Calculated properties

Al2TaNbO8 [C2], neutral Ta-on-Al antisite (site 2 of 2), 24-atom cell / DFT (r2SCAN) / total magnetic moment per cell: 1.998 Bohr magnetons / maximum local spin moment: 0.686 Bohr magnetons
rhombohedral TaBiBa2O6 [No. 148], substitutional carbon impurity at the oxygen site, 1 in 18 / EV93 / total magnetic moment per cell: 2.004 Bohr magnetons / maximum local spin moment: 0.747 Bohr magnetons